| crystal | symmetry | case | functional | average DOS within approximately ±0.4 eV of the Fermi level [states/eV per atom] |
|---|---|---|---|---|
| Ba2Pd6BAs | R-3m | C substituting for B, 1 in 4 | HSE06 hybrid DFT | 0.392 |
| cubic Ni3CuO | No. 221 | - | GGA-PBEsol | 1.076 |
| monoclinic ordered CaRhFeAs0.5P1.5 | No. 5 | - | DFT-LDA | 0.598 |
| V2Al3 | C2/m | neutral Al vacancy (12-fold site), 30-atom cell | HSE06 hybrid DFT | 0.374 |
| tetragonal Pd3Sn | No. 139 | neutral point defect V_{Sn}, 32-atom cell | GGA-PBEsol | 0.512 |
| rhombohedral Y2PTe | No. 166 | point defect As_{P}, 25% As | r2SCAN+SOC | 0.348 |
| hexagonal Zr5Ge3 | No. 193 | point defect Sr_{Zr} (8-fold site), 1 in 20 | HSE06 hybrid DFT | 0.389 |
| Pd4AuCu3 | P4/mmm | - | r2SCAN meta-GGA | 0.775 |